Simulation summary

Q: What does r²SCAN+rVV10 with HSE06 band edges give for the H interstitial in SrAu2SnSe4 in I222, no. 23 (Δμ at the growth limit of lowest defect ΔH_f)?
A: The defect formation energy ΔH_D,q (q = +1, E_F = E_V) is 1.06 eV and the defect formation energy ΔH_D,q (q = -1, E_F = E_V) is 1.79 eV.

Task: estimate the r²SCAN with HSE06 band edges result for a F atom occupying an O lattice site in SrNb2O4 in Pbcm, no. 57 (4d site at (0.49, 0.85, 0.25), at the chemical potential limit giving the lowest defect formation energy).
Answer: defect formation energy ΔH_D,q (q = -1, E_F = E_V) 2.49 eV